Simulation summary

1. Ti2VO6 (P42/mnm), (1 0 0) face, terminated by 3 O, with Ti2V beneath: r²SCAN+U local moment on the vanadium atoms nearest the surface 0.73 μ_B